Computed values

Formula, Symmetry, Method, Incompressibility [GPa]
SrCa₂Cu₃O₆, "C2/m, monoclinic", SevenNet-0 (machine-learned potential), 114
K₅H₃F₂, "C2/m, monoclinic", SevenNet-0+D3(BJ) (machine-learned potential), 25
Cu₇GaSi₂, "I4/mmm, tetragonal", MACE-MPA-0 (machine-learned potential), 112
MgZn2HgSeTe3, Pm, GAM, 33
lutetium digermanate, "C2/m, monoclinic", SevenNet-0 (machine-learned potential), 138
Hf2CuGe2, C2/m, GGA-PBEsol, 151
Y₂NiIn, "P4/mmm, tetragonal", MACE-MPA-0 (machine-learned potential), 64
Hg2SeS, Cm, Stillinger-Weber (force field), 59